Simulation summary

r²SCAN+rVV10 run on unsupported (101) nanosheet comprising 6 cationic layers of orthorhombic Pca21-HfO2, polar axis c, with 3 H2O taken up on each face and 1 × (H⁺ taken off on the positive face and H⁺ added on the negative face) per 36 Å² cell (remark: not checked against measurements) finished: surface excess stress parallel to the cell edge of length 5.01 Å (positive values indicate tension) = 0.54 N/m, τ⊥ (surface stress normal to the 5.01 Å cell edge, tension positive) = 0.92 N/m, magnitude of the surface shear stress along the 5.01 Å cell edge = 0.78 N/m
LC-ωPBE-D3(BJ)/SMD//B3LYP-D4 run on aqueous Si–O hydrolysis (cluster: Si(OH)3-OSi(OH)3, model for: SiO2, reagent: H2O, assisting species: NH3), 3 further explicit waters, etchant at 1 mol/L, associative path (remark: this method missed its lab check; the change with temperature is unreliable) finished: common logarithm of the transition-state theory (TST) rate per bond per second in 1 molar etchant at 80 °C = 2.8
r2SCAN meta-GGA run on nitrogen incorporated in place of oxygen in a low-density amorphous InGaZnO4 network (mass density 5.53 g/cm³), at an O site originally bonded to Ga at 1.87 Å, In at 2.11 Å, In at 2.24 Å, In at 2.42 Å (remark: a learned potential made the glass; not checked against measurements, and a related check on crystals missed; a single hole may be bound too weakly; one site in one model; includes a lasting rearrangement of the glass) finished: E_CBM - E(1+/0) = 0.12 eV, E(1+/0) - E_VBM = 1.13 eV
PBE0-D3(BJ) run on gas-phase reaction BCl3(NH3) → BCl3 + NH3 finished: B-N bond distance to the departing ligand in the reactant complex = 1.612 Å, overall Wiberg-Mayer bond order between the leaving ligand and the rest of the complex = 0.71, relaxed bond force constant k_relaxed for the bond that dissociates = 218 N/m, total Bader charge of the departing ligand in the reactant complex = 0.09 e, electronic dissociation energy to frozen fragments = 216 kJ/mol
ωB97M-V//PBE0-D3(BJ) run on the gas-phase reaction SnCl3(OSiMe3) → SnCl3 + OSiMe3 (remark: not checked against measurements) finished: bond-breaking enthalpy at 298 K = 377.7 kJ/mol, reaction Gibbs free energy at 298 K and 1 bar = 323 kJ/mol, reaction Gibbs free energy at 500 K and 1 bar = 283 kJ/mol, reaction Gibbs free energy at 700 K and 1 bar = 244 kJ/mol
RPBE//r²SCAN+rVV10 run on wurtzite ZnO(0001) hydroxylated with 5.6 bridging OH per nm², after adsorption of 0.9 HCl per nm², 1.08 nm² cell (remark: a rebuilt layer, which a real surface needn't reach; the polar slab has an unscreened field) finished: vacuum level shift relative to the unmodified surface, referenced to the electrostatic potential deep in the slab = 1.25 eV
r2SCAN meta-GGA run on amorphous In-Ga-Zn oxide (In:Ga:Zn = 4:1:1), O atom (bonded to 1 In and 2 Zn; 3.40 Å from the defect) at an O vacancy (charge 0; the missing O was bonded to 2 In, 1 Ga and 1 Zn; nearest metals Ga at 1.3 Å, In at 2.0 Å, In at 2.4 Å, Zn at 2.5 Å and In at 3.5 Å) (remark: such values missed their lab check; a learned potential made the glass) finished: electric quadrupole coupling constant C_Q of the O-17 nucleus = -1.00 MHz, electric-field-gradient (EFG) asymmetry η = 0.67
r2SCAN meta-GGA run on wurtzite GaN with 33.3% Sc on the cation sublattice, stress-free, one quasi-random Ga32Sc16N48 cell, uniform polarization reversal through the layered hexagonal structure finished: Psp (half the switching charge along c) = 116.6 μC/cm²
RPBE//rev-vdW-DF2 run on Ni(CH3NC(CH2)NCH3)(Me-amd) adsorbed on Si-terminated NiSi2(111), Me-amd: N,N'-dimethylacetamidinate (remark: the same calculation in rev-vdW-DF2 missed its lab check) finished: formation energy relative to Ni(s), CH4(g), NH3(g) and H2(g) = 10.77 eV
ωB97M-V//r²SCAN+rVV10 run on a-Si3N4 with an areal density of 4.3 per nm² for NH2 and 4.3 per nm² for NH, reaction N-H* + Ru(EtCp)2 → N-Ru(EtCp)* + EtCpH (Ru(EtCp)2 = bis(ethylcyclopentadienyl)ruthenium) at a full inhibitor layer of butylamine (bound by BuNH2 → C4H11N*; 1.7 per nm²), 1.16 nm² cell (remark: not checked against measurements; an unconfirmed saddle; its edge-sharing tetrahedra may be unusually reactive; one patch of a glass that a learned potential made; the slab has a lower form) finished: TS energy relative to separated reactants = 1.89 eV, transition-state energy relative to the adsorbed state = 3.18 eV, ΔE‡ shift of the TS level by the inhibitor (inhibited − uninhibited, best site on each) = -0.10 eV
HSE06 hybrid DFT run on Al2O3 film on the Al0.25Ga0.75N(0001) substrate, Al atom (bonded to 4 O at 1.81 to 1.95 Å and 1 N at 1.95 Å; 1.0 Å into the amorphous Al2O3 from the interface at the N face (000-1) of Al0.25Ga0.75N) in a stack (remark: one small model of the interface; the glass has partly ordered) finished: IAO partial charge on Al in the ground state = 1.26 e
scalar-relativistic r²SCAN run on neutral Ga atom interacting with a neutral In atom in vacuum, lowest electronic state found, the interaction energy over the bare nuclei's repulsion (remark: not checked against measurements) finished: screening function φ(1.3 Å) = 0.00254, screening function φ(1.4 Å) = 0.00175, screening function φ(1.5 Å) = 0.00120, screening function φ(1.6 Å) = 0.000809, screening function φ(1.8 Å) = 0.000321, screening function φ(2 Å) = 6.09e-05
r²SCAN+rVV10 run on porous organosilicate glass (SiCOH) with two methyl groups to three Si (modelled as Si27C18O45H54), one Cl2 molecule, at one cell's bottleneck, centred 2.9 Å from the nearest atom of the undisturbed glass, closest contact Cl to H 3.04 Å (remark: not checked against measurements; the glass is a bond-switching model; for the intact gas, which may also react with the glass; what the saddle joins is unconfirmed; one of the path's saddles is unconfirmed, so the barrier may be too low; the top is approximate, as no saddle converged) finished: activation energy for permeation, from the gas phase to the top of the easiest path through the glass = -0.27 eV, activation energy for diffusion, from the most stable site to the top of the easiest path through the glass = 0.16 eV, zero-point energy correction to the permeation barrier = 0.01 eV
r²SCAN-D4//ωB97X-D3(BJ) run on gaseous OsO3, name: osmium trioxide (remark: not checked against measurements) finished: first adiabatic ionization energy = 10.89 eV, EA_v = 2.04 eV, adiabatic electron affinity = 2.37 eV, anion vertical detachment energy = 2.62 eV
binary-encounter-Bethe (BEB) theory on Hartree-Fock orbitals with an ωB97M-V threshold run on gaseous In(O)Me, name: methyloxoindium (remark: not checked against measurements) finished: total electron-impact ionization cross section Q_ion(70 eV) = 9.22 Å², total electron-impact ionization cross section Q_ion(100 eV) = 9.13 Å², total electron-impact ionization cross section Q_ion(200 eV) = 7.57 Å², total electron-impact ionization cross section Q_ion(500 eV) = 4.67 Å², total electron-impact ionization cross section Q_ion(1000 eV) = 2.90 Å²
r2SCAN meta-GGA run on interfacial Cu in the Rh(111)/bcc-Ta(110) coincidence-lattice supercell, one solute atom per 0.75 nm², matched at 6:5 surface cells, rotated by 19.5°, Ta strained by -0.4% and -2.4% (remark: not checked against measurements; an idealized interface, with no sites tried inside the Ta) finished: segregation energy at the preferred site with respect to the substitutional position in bulk Rh (negative = exothermic) = -0.17 eV